amorphous In-Ga-O with In:Ga = 2:1, O atom (neighbours Ga at 1.80 Å (which has 4 O), In at 2.15 Å (6 O), In at 2.16 Å (6 O); 3.25 Å from the defect) at an O vacancy holding two H (charge 0; as two H on metals; the missing O was bonded to 2 In and 2 Ga; nearest metals Ga at 2.0 Å, Ga at 2.0 Å, In at 2.6 Å, In at 2.6 Å and Ga at 3.5 Å) by DFT (r2SCAN) (remark: such values missed their lab check; a learned potential made the glass) -> NQCC C_Q for ¹⁷O 5.27 MHz, ηQ 0.37
amorphous In-Zn oxide (In:Zn = 2:1), O atom (bonded to 3 In and 1 Zn; 3.46 Å from the defect) at interstitial H (charge -1; as a hydroxyl; nearest metals Zn at 2.4 Å, In at 2.5 Å, Zn at 2.8 Å, Zn at 2.8 Å and Zn at 2.9 Å) by HSE06 on r2SCAN geometries (remark: such values missed their lab check; a learned potential made the glass; it may ionize in a larger cell; metals trap two of the electrons, and in HSE06 such forms are almost never as stable as charge +1; includes a lasting rearrangement of the glass) -> NQCC C_Q for ¹⁷O -2.68 MHz